DFT results

Crystal & Symmetry & Functional & Length of lattice vector a [Å] & Lattice constant c [Å] \\
\hline
Cu2Ag3 & R-3m, #166 & r²SCAN & 2.796 & 33.49 \\